[r²SCAN] zincblende zinc monosulfide (F-43m, No. 216), Al_Zn-Na_Zn complex, net charge 0 e: Bader charge of one S atom 1.4 Å from the defect center = -1.26 e, S Bader charge (mean of 2 atoms, 3.0 Å from defect centre) = -1.17 e, S Bader charge (mean of 2 atoms, 3.2 Å from defect centre) = -1.02 e, Bader charge of one S atom 4.0 Å from the defect center = -1.17 e, Bader charge of one S atom 4.3 Å from the defect center = -1.02 e, Zn Bader charge (mean of 2 atoms, 5.0 Å from defect centre) = 0.94 e
[r²SCAN] 2H-WS2 (P63/mmc), Nb on W's site next to a vacancy of S, 2H polytype, at the measured lattice, charge -1: S Bader charge (mean of 2 atoms, 3.9 Å from defect centre) = -0.71 e, W Bader charge (mean of 2 atoms, 4.1 Å from defect centre) = 1.33 e